Ag3ScAl2O6 (space group C2/m); PBEsol+D3(BJ); conduction-band effective mass 0.52 m_0
GaSF (space group P3m1); rVV10; conduction-band effective mass 0.26 m_0
InGeTe3 (space group R-3), sheet, 2 layers; r²SCAN+D3(BJ) (remark: doubtful); conduction-band effective mass 0.11 m_0
Na2AgTl3S6 (space group C2/m); DFT-HSE06 (remark: doubtful); conduction-band effective mass 0.48 m_0
Al6PAs5 (space group Cm); DFT-PBEsol (remark: doubtful); conduction-band effective mass 0.31 m_0
Y2NiZnO6 (space group R-3); r²SCAN+rVV10; conduction-band effective mass 2.30 m_0
Cd2ZnS2Te (space group Imm2); DFT-PBEsol; conduction-band effective mass 0.09 m_0
LiNbRhIn (space group F-43m); DFT-PBEsol (remark: doubtful); conduction-band effective mass 0.30 m_0
wurtzite AlAs (space group P63mc); DFT (LDA) (remark: doubtful); conduction-band effective mass 0.29 m_0; vs measured: AlAs (zincblende, F-43m): electron mass 0.35 m_e (300 K)
Cd3ZnS4 (space group Cm); DFT-PBEsol; conduction-band effective mass 0.12 m_0
PbAt2 (space group R-3m); r²SCAN+rVV10; conduction-band effective mass 0.22 m_0
CdMg3ZnO5 (space group P1); DFT-PBEsol; conduction-band effective mass 0.27 m_0